Computed values

Calculations on Tl2Te2O7 (space group Imma, orthorhombic) with r²SCAN yield a bulk modulus B of 113 GPa.
With r²SCAN, we obtain for Ni4SiB (space group P4/nbm, tetragonal) a bulk modulus B of 236 GPa.
Calculations on HfZrN2 (space group P63/mmc) with r²SCAN yield a bulk modulus B of 263 GPa.
With r²SCAN, we obtain for CsPt4HgAs (space group Cmmm, orthorhombic) a bulk modulus B of 47 GPa.
With r²SCAN, we obtain for La2CuSi3 (space group P-6m2, hexagonal) a bulk modulus B of 87 GPa.
With r2SCAN+rVV10, we obtain for CsInSb2As2 (space group C2221) a bulk modulus B of 19 GPa.
Calculations on SnSb4As3 (space group R3m, rhombohedral) with r²SCAN yield a bulk modulus B of 34 GPa.
Calculations on Ca5In2Sb2P4 (space group Pbam, orthorhombic) with r²SCAN yield a bulk modulus B of 51 GPa.
Calculations on SrCaVMoO6 (space group P21, monoclinic) with r²SCAN yield a bulk modulus B of 174 GPa.
With r²SCAN, we obtain for Sn2GeOsS4 (space group P1, triclinic) a bulk modulus B of 71 GPa.
With r²SCAN, we obtain for CdSn2GeSe4 (space group R3m, rhombohedral) a bulk modulus B of 39 GPa.
Calculations on Cs2NdIO6 (space group Fm-3m, cubic) with r2SCAN+rVV10 yield a bulk modulus B of 117 GPa.
With r²SCAN, we obtain for CuBS2 (space group Cc, monoclinic) a bulk modulus B of 72 GPa.
Calculations on AlOF (space group R3m, rhombohedral) with r2SCAN+rVV10 yield a bulk modulus B of 74 GPa.
Calculations on Cu2CdSiSe3S (space group Cm) with r²SCAN yield a bulk modulus B of 70 GPa.
Calculations on GeNb9O9Br20F (space group Cm, monoclinic) with r²SCAN yield a bulk modulus B of 20 GPa.
With r²SCAN, we obtain for Ti2NbB6 (space group P6/mmm, hexagonal) a bulk modulus B of 272 GPa.
Calculations on GeSi2As (space group P-3m1, trigonal) with r2SCAN+D4 yield a bulk modulus B of 48 GPa.
Calculations on Ni2Rh2Ir (space group C2/m, monoclinic) with LDA yield a bulk modulus B of 312 GPa.
With r2SCAN+rVV10, we obtain for Li3Hf3Ta2Co5Ge5 (space group R3m, rhombohedral) a bulk modulus B of 169 GPa.
With GGA-PBEsol, we obtain for SrCu2Al2Si (space group Cmmm, orthorhombic) a bulk modulus B of 88 GPa.
With r2SCAN+rVV10, we obtain for TlSiSe3 (space group R-3, rhombohedral) a bulk modulus B of 31 GPa.
With r²SCAN, we obtain for MgCd2ZnAs4 (space group P21, monoclinic) a bulk modulus B of 60 GPa.
Calculations on Zr5Al3 (space group I4/mcm) with r²SCAN yield a bulk modulus B of 107 GPa.
With r²SCAN, we obtain for ScBe6C4 (space group R-3m, rhombohedral) a bulk modulus B of 195 GPa.
Calculations on ScTaCo2BiSb (space group I-4) with r²SCAN yield a bulk modulus B of 140 GPa.
With r²SCAN, we obtain for AgBiP2Se6 (space group P312, trigonal) a bulk modulus B of 15 GPa.
Calculations on YTaRu4Sn2 (space group I41/amd, tetragonal) with r²SCAN yield a bulk modulus B of 200 GPa.
With r²SCAN, we obtain for BiTiVO6 (space group P21212, orthorhombic) a bulk modulus B of 99 GPa.
With r2SCAN+rVV10, we obtain for Li2Cd3GeTe3Se2S (space group P1, triclinic) a bulk modulus B of 34 GPa.
With r2SCAN+rVV10, we obtain for LaMg2Sb2 (space group P-3m1, trigonal) a bulk modulus B of 54 GPa.
With r²SCAN, we obtain for AgBiO2 (space group P21/m, monoclinic) a bulk modulus B of 45 GPa.